Simulation summary

sixth transition state in the aqueous cleavage of the Si-N bond of Si(NH2)2F-NHSiH3 (a cluster model of silicon nitride) by HF2⁻, 2 further explicit waters, etchant at 1 mol/L, associative path; at this point: Si-N breaks by B3LYP-D4/C-PCM => Si–N_LG distance (LG: leaving group) 2.637 Å, modulus of the imaginary frequency ω_i 68 cm^-1
Cu2O(100) with 5.6 bridging OH per nm² (a model of copper's native oxide), carrying the product of O-H* + RuO4 → O-RuO3(OH)*, reaction RuO3(OH)* + H2 → (RuO3(OH)·H2)* (with its H-H bond parted), 1.43 nm² cell, gas at 10 Pa by transition-state theory on optB88-vdW//r²SCAN+rVV10 (remark: not checked against measurements; the precursor's own reaction is doubtful) => Arrhenius activation energy of the reaction from the adsorbed state at 250 °C 0.45 eV, log10 of the first-order rate constant for reaction of the adsorbed species, in s⁻¹, at 250 °C 6.5, base-10 logarithm of the reverse rate coefficient in s⁻¹ at 250 °C -9.8, base-10 logarithm of the reactive sticking coefficient, 250 °C -6.4
the reaction TiI* → Ti* + I* on Si-terminated C54-TiSi2(111) by rev-vdW-DF2 (remark: this method missed its lab check) => activation energy (E_a) relative to the adsorbed reactant state 0.85 eV
β-Si3N4 (space group P63/m), Ge on N's site, charge +3, on the N site with 3 Si at 1.73 to 1.74 Å, atom: Ge with 6 N at 2.31 to 2.96 Å and 5 Si at 2.81 to 2.97 Å, part of the defect by HSE06 ΔSCF on r²SCAN geometries (remark: such values missed their lab check) => Ge 2p XPS chemical shift vs. Ge on the Si site (q = 0) 1.96 eV
Si (space group Fd3̄m, #227), periodically ordered alloy containing 1 Ti_Si per 16 Si lattice sites, neutral Si15Ti cell of symmetry F-43m, in tension along [111], other stresses relaxed by r²SCAN => deformation energy ΔE at 1% strain in tension 0.9 meV atom⁻¹, deformation energy ΔE at 2.5% strain in tension 5.6 meV atom⁻¹, deformation energy ΔE at 5% strain in tension 21.9 meV atom⁻¹, deformation energy ΔE at 7.5% strain in tension 48.3 meV atom⁻¹, deformation energy ΔE at 10% strain in tension 83.7 meV atom⁻¹, deformation energy ΔE at 12.5% strain in tension 126.9 meV atom⁻¹
Pd5ZnP (space group P4/mmm) by r²SCAN => a-axis length 3.892 Å, c-axis lattice parameter 6.804 Å
amorphous InGaZnO4 of low density (4.75 g/cm³), O atom (neighbours Zn at 1.84 Å (which has 3 O), Zn at 1.90 Å (4 O), In at 2.07 Å (6 O)), defect-free, quenched sample 3 by r²SCAN (remark: not checked against measurements; a learned potential made the glass) => O 1s binding energy shift without final-state effects, relative to the O average in the defect-free film -0.28 eV
reaction PCl₅(g) + e⁻ → PCl₄⁺(g) + Cl(g) + 2e⁻ by B2GP-PLYP-D3(BJ)//ωB97X-D3(BJ) (remark: not checked against measurements) => thermochemical reaction threshold ΔE(0 K) 9.13 eV
Si-rich a-SiN:H with 13 at.% H (Si₅₂N₅₆H₁₆ model), reaction Si-N + NH3 → Si-NH2 + H-N of one molecule with one Si-N bond, at one 1.71 Å bond picked as typical, with the attacked Si bonded to 1 H and 3 N, and the leaving N to 3 Si at angles of 115° and 118° to the bond by r²SCAN on r²SCAN+rVV10 geometries (remark: barely checked against measurements; the glass is a bond-switching model; probably about 0.2 eV too low, to judge by coupled cluster on molecules; the attacked bond doesn't fully break; includes a lasting rearrangement of the glass) => ΔE‡ (relative to the separated gas molecule and glass) 3.36 eV
4H-SiC (space group P63mc), Sn on C's site, 4H polytype, hexagonal (h) C site, charge +2, no free-carrier scattering, 1e20 defects/cm³, 300 K, relaxation-time approximation by PBEsol (partly with r²SCAN force constants) + T-matrix and Boltzmann transport (remark: the same calculation in r2SCAN missed its lab check on dopants that give free carriers; the defect's scattering is probably a little low; rough, as its electronic state depends on the k-points; the force constants are rough; sensitive to a small gap between the defect's levels) => cut-off frequency below which phonon modes account for 50% of the lattice heat conduction 3.3 THz, phonon mean free path at 50% cumulative thermal conductivity 130 nm
e + (CH₂SiH₃)₂ → SiH₃ + SiH₃CH₂CH₂+ + 2e (dissociative ionization, gas phase), parent molecule: 1,4-disilabutane by ωB97M-V//ωB97X-D3(BJ) (remark: not checked against measurements) => thermochemical reaction threshold ΔE(0 K) 10.50 eV
gas-phase ion-pair formation e⁻ + SiMe(vinyl) → Si(vinyl)⁺ + CH3⁻ + e⁻ by B2GP-PLYP-D3(BJ)//ωB97X-D3(BJ) (remark: not checked against measurements) => thermochemical reaction threshold ΔE(0 K) 9.88 eV